DFT results

1. wurtzite AlN, complex formed by a Si-on-Al substitution and a Ti-on-Al substitution (Si_Al–Ti_Al), charge -1, spin 3/2, about C1 symmetry, nucleus: Al with 4 N at 1.84 to 1.95 Å, 2.9 Å from the atom with the most spin: HSE06 (remark: the isotropic part lacks core polarization) isotropic hyperfine parameter a for ²⁷Al 1.06 MHz, b(²⁷Al) = (A∥ − A_iso)/2 2.49 MHz
2. α-Al2O3 in R-3c, Si on Al's site next to interstitial O, charge 0, spin 1/2, about C1 symmetry, nucleus: Al with 7 O at 1.87 to 2.15 Å, 1.87 Å from the atom with the most spin: r²SCAN on HSE06 geometries (remark: this charge is never the stable one; the isotropic part lacks core polarization) isotropic hyperfine parameter a for ²⁷Al -26.4 MHz, b(²⁷Al) = (A∥ − A_iso)/2 0.79 MHz